Calculated properties

r2SCANh run on AgCu₁₅Ga₁₆Te₁₆S₁₆ in P1 finished: net spin moment = 0.00 μB/atom